KHO [Cmc21, #36]; G0W0+BSE; Eb^exc of the direct-exciton ground state: 1.027 eV; refractive index at 589 nm including excitonic effects: 1.589 [lab value: KHO (P21/m): refractive index = 1.492 (at 589 nm, middle principal value)]
Ba2ZnSi [Amm2, #38]; LAK (remark: doubtful: it includes the strain energy of another functional's geometry); formation energy from the elements: -0.28 eV atom⁻¹
Pt2B [Pnnm]; DFT-r2SCAN; density of states within about 0.2 eV of the Fermi energy: 0.206 states/eV per atom; Hill shear modulus: 62.47 GPa; Young's modulus E in the Hill approximation: 172.5 GPa; polycrystalline Poisson's ratio ν (Hill average): 0.381; longitudinal wave velocity of the polycrystalline aggregate: 4.370 km s⁻¹; transverse sound velocity vt of the polycrystalline aggregate: 1.919 km s⁻¹
CGe3 [P-4m2, #115]; OFR2; theoretical energy gap: 0.00 eV
Cd3Hg3Se2Te4 [Cm, #8]; PET-MAD-S 1.6 (machine-learned potential); wavenumber of the lowest-lying optical phonon at the Brillouin zone centre (negative if imaginary): 17.78 cm-1
Ta3Sc2Zn [P4/mmm, #123]; PET-OMat-S (machine-learned potential); bulk modulus: 113 GPa
HgZn2Te3 [P3m1, #156], +3.6% shear strain between [1-100] and [11-20]; DFT-PBEsol (remark: without LO-TO splitting); maximum zone-center phonon frequency (no LO-TO splitting): 185 cm-1
In3AlSb2As2 [R3m, #160], +1.2% biaxial strain in the (0001) plane; MACE-MPA-0 (machine-learned potential) (remark: without LO-TO splitting); maximum zone-center phonon frequency (no LO-TO splitting): 303 cm-1